Crystal  Case  Theory  Remark  Result
the aqueous cleavage of the Si-O bond of Si(OSiH3)(OH)2-OSiH3 (a cluster model of SiO2) by water (helped by NH4⁺)  3 further explicit waters, etchant at 1 mol/L, associative path  ωB97M-V/C-PCM//B3LYP-D4  this method missed its lab check  ΔG‡(25 °C, largest rise from reactants or any earlier minimum) 104.8 kJ/mol; per-bond log10 TST rate (rate in s⁻¹) for 1 M etchant at T = 25 °C -5.6
H2SO4-facilitated splitting of the Si–N linkage of Si(NHSiH3)3-NH2 (a molecular model of silicon nitride) by water in aqueous media  microsolvated by 3 additional H2O, c(preassociated etchant) = 1 mol/L, associative path  r2SCAN-D4/SMD//B3LYP-D4  this method missed its lab check; ωB97M-V's Si-N barriers are far below those from measured etch rates  ΔG‡(25 °C, largest rise from reactants or any earlier minimum) 37.3 kJ/mol; per-bond log10 TST rate (rate in s⁻¹) for 1 M preassociated etchant at T = 25 °C 6.3
the aqueous cleavage of the Si-H bond of Si(OSiH3)3-H (a cluster model of silicon's native oxide) by water (helped by HF)  3 further explicit waters, etchant at 1 mol/L, an alternative to the lowest path found, associative path  ωB97M-V/C-PCM//B3LYP-D4  this method missed its lab check  ΔG‡(25 °C, largest rise from reactants or any earlier minimum) 147.6 kJ/mol
cleavage of the Ge–Si bond by aqueous F⁻ in the GeH(GeH3)2-SiH3 cluster model of SiGe  3 additional explicit water molecules, 1 M etchant, direct pathway without an adduct, not the lowest path found  r2SCAN-D4/SMD//B3LYP-D4  this method missed its lab check; rough, as a constrained structure stands in for a saddle; ωB97M-V's barriers for Ge and SiGe are far above those from measured etch rates  ΔG‡(25 °C, largest rise from reactants or any earlier minimum) 176.2 kJ/mol
Si-N bond scission by aqueous NH3 in Si(NH2)3-N(SiH3)2 (a model cluster for Si3N4)  explicit solvation by 3 further H2O, 1 mol dm⁻³ etchant, associative mechanism as an alternative to the lowest route found  r2SCAN-D4/SMD//B3LYP-D4  this method missed its lab check; ωB97M-V's Si-N barriers are far below those from measured etch rates  ΔG‡(25 °C, largest rise from reactants or any earlier minimum) 121.5 kJ/mol
the aqueous oxidation of the Ge-Si bond of GeH(OH)2-SiH3 (a cluster model of SiGe) by H2O2  3 further explicit waters, etchant at 1 mol/L, multistep oxidation  PBE0-D3(BJ)/SMD//B3LYP-D4  this method missed its lab check; ωB97M-V's barriers for Ge and SiGe are far above those from measured etch rates  ΔG‡(25 °C, largest rise from reactants or any earlier minimum) 85.0 kJ/mol; per-bond log10 TST rate (rate in s⁻¹) for 1 M etchant at T = 25 °C -2.1
rupture of the silicon–silicon bond in a Si(SiH3)2(OH)-SiH3 cluster representing silicon by two molecules of HF in aqueous medium  explicit solvation by 3 extra waters, 1 molar etchant in preassociated form, associative channel, distinct from the lowest channel identified  ωB97M-V/C-PCM//B3LYP-D4  this method missed its lab check  ΔG‡(25 °C, largest rise from reactants or any earlier minimum) 122.1 kJ/mol
acid hydrolysis of the Si–O bond in the SiO2 cluster model Si(OH)3-OSi(OH)3 by aqueous H3O⁺  2 additional explicit water molecules, 1 M etchant, associative mechanism  ωB97M-V/SMD//B3LYP-D4  this method missed its lab check; probably too high, as the hydronium must stay beside the bond  ΔG‡(25 °C, largest rise from reactants or any earlier minimum) 82.2 kJ/mol; per-bond log10 TST rate (rate in s⁻¹) for 1 M etchant at T = 25 °C -1.6; base-10 logarithm of the second-order rate constant per bond in L/(mol·s) from the Eyring equation at 25 °C and infinite dilution -1.6
the aqueous cleavage of the Si-O bond of Si(CH3)(OH)2-OSi(OH)3 (a cluster model of a low-k organosilicate) by H3PO4  3 further explicit waters, etchant at 1 mol/L, a second alternative to the lowest path found, associative path  ωB97M-V/C-PCM//B3LYP-D4  this method missed its lab check  ΔG‡(25 °C, largest rise from reactants or any earlier minimum) 99.8 kJ/mol
aqueous cleavage of the Si-O bond of SiF-O at a corner of the cage Si4O6, whose other corners bear H (a cluster model of SiO2) by H3PO4  3 additional explicit water molecules, 1 M etchant, associative mechanism  PBE0-D3(BJ)/SMD//B3LYP-D4  this method missed its lab check  ΔG‡(25 °C, largest rise from reactants or any earlier minimum) 37.5 kJ/mol; per-bond log10 TST rate (rate in s⁻¹) for 1 M etchant at T = 25 °C 6.2
breaking of the Zr-O bond in a cluster model of ZrO2, ZrF3-OZr(OH)3, on reaction with HCl in the aqueous phase  reactants plus 3 explicit H2O, preformed etchant complex conc. 1 M, incoming group attaches to the metal first  ωB97M-V/SMD//B3LYP-D4  this method missed its lab check; the metal has fewer neighbors than in many solids, so may react far more easily than its film; the metal may hold too few waters; ωB97M-V's barriers on metals are below measured ones; forms with a further bridge, which can be much lower, were left out  largest free energy barrier at 25 °C measured from the reactants or any preceding on- or off-pathway minimum 60.8 kJ/mol; per-bond log10 TST rate (rate in s⁻¹) for 1 M preassociated etchant at T = 25 °C 2.1
oxidation of the Ge–Si bond in the SiGe cluster model GeH(SiH3)2-SiH3 by H2O2 in aqueous solution  +3 explicit H2O, 1 M etchant, 1-step oxidation  PBE0-D3(BJ)/SMD//B3LYP-D4  this method missed its lab check; ωB97M-V's barriers for Ge and SiGe are far above those from measured etch rates  ΔG‡(25 °C, largest rise from reactants or any earlier minimum) 115.2 kJ/mol; per-bond log10 TST rate (rate in s⁻¹) for 1 M etchant at T = 25 °C -7.4
aqueous cleavage of the B-O bond of B(OH)2-OPO(OH)2 (a cluster model of borophosphosilicate glass) by HF with H3O⁺  explicit solvation by 3 extra waters, 1 molar etchant in preassociated form, associative channel, distinct from the lowest channel identified  ωB97M-V/C-PCM//B3LYP-D4  this method missed its lab check  ΔG‡(25 °C, largest rise from reactants or any earlier minimum) 39.4 kJ/mol
aqueous cleavage of the B-N bond of B(NH2)(OH)-NHB(NH2)2 (a cluster model of boron nitride) by OH⁻  3 additional explicit water molecules, 1 M etchant, associative mechanism  DLPNO-CCSD(T)/CBS//B3LYP-D4 plus ωB97M-V/SMD solvation  this method missed its lab check  ΔG‡(25 °C, largest rise from reactants or any earlier minimum) 86.9 kJ/mol; per-bond log10 TST rate (rate in s⁻¹) for 1 M etchant at T = 25 °C -2.4
breaking of the Ge-Si bond in a cluster model of SiGe, Ge(SiH3)3-SiH3, on reaction with HF in the aqueous phase  direct mechanism with no adduct intermediate, 3 additional explicit waters, etchant concentration 1 mol/L  r2SCAN-D4/SMD//B3LYP-D4  this method missed its lab check; ωB97M-V's barriers for Ge and SiGe are far above those from measured etch rates  ΔG‡(25 °C, largest rise from reactants or any earlier minimum) 198.5 kJ/mol; per-bond log10 TST rate (rate in s⁻¹) for 1 M etchant at T = 25 °C -22.0
breaking of the Si-O bond in a cluster model of SiO2, SiF3-OSiH3, on reaction with H2PO4⁻ in the aqueous phase  3 additional explicit water molecules, 1 M etchant, associative mechanism  ωB97M-V/C-PCM//B3LYP-D4  this method missed its lab check  ΔG‡(25 °C, largest rise from reactants or any earlier minimum) 28.5 kJ/mol; per-bond log10 TST rate (rate in s⁻¹) for 1 M etchant at T = 25 °C 7.8